DFT results

With r2SCAN, we obtain for MgZrRhIn [F-43m] a density of 7.429 g/cm³, a mean distance to the nearest neighbour of 2.892 Å, a lattice constant a of 6.679 Å and a mean distance from the In site to its 8 nearest neighbours of 2.892 Å.